First-principles data

compound, case, functional, remark, free energy rise between the two structures that determine the ωB97M-V barrier (25 °C) [kJ/mol]
the aqueous cleavage of the Si-N bond of Si(NH2)3-NHCH3 (a cluster model of SiCN) by HF with H3O⁺, "3 further explicit waters, etchant at 1 mol/L, its parts already together, associative path", B3LYP-D4/C-PCM, "this method missed its lab check; probably overstates the barrier, as another protonated group would leave first; ωB97M-V's Si-N barriers are far below those from measured etch rates", 37.8
the aqueous oxidation of the Si-H bond of SiH(SiH3)2-H (a cluster model of silicon) by H2O2 with F⁻, "3 further explicit waters, etchant at 1 mol/L, its parts already together, multistep oxidation", B3LYP-D4/C-PCM, this method missed its lab check, 125.7
cleavage of the Si–Br bond in the Si(SiH₃)₃–Br cluster model of halogen-etched silicon by OH⁻ in aqueous solution, "3 additional explicit water molecules, 1 M etchant, direct pathway without adduct formation", B3LYP-D4/C-PCM, "this method missed its lab check; rough, as its top isn't a saddle", 46.1
"SiH(SiH₃)₂-H + HO₂⁻ reaction (aqueous Si-H oxidation, cluster model of Si)", "1 M etchant, +3 explicit H2O, multi-step oxidation", B3LYP-D4/C-PCM, this method missed its lab check, 82.4